First-principles data

Task: estimate the B2GP-PLYP-D3(BJ)//ωB97X-D3(BJ) result for the gas-phase dissociation Ru(C4H6)(CO)2 → Ru(CO)2 + 1,3-C4H6 (ligand: butadiene) (remark: not checked against measurements).
Answer: bond dissociation energy at 0 K 2.79 eV